a-InGaZnO4, H atom (of a hydroxyl; nearest O at 0.972 and 1.90 Å; its O has Ga at 2.00 Å (which has 5 O), Zn at 2.04 Å (5 O), In at 2.31 Å (5 O)) at interstitial H (charge -1; as a hydroxyl; nearest metals Ga at 2.3 Å, Ga at 2.4 Å, Zn at 2.4 Å, In at 2.6 Å and Zn at 2.7 Å) | r2SCAN meta-GGA (remark: such values missed their lab check, which had only other elements; a learned potential made the glass; it may ionize in a larger cell; metals trap two of the electrons, and in HSE06 such forms are almost never as stable as charge +1; includes a lasting rearrangement of the glass) | quadrupole coupling C_Q of ²H 0.260 MHz | field-gradient asymmetry η 0.02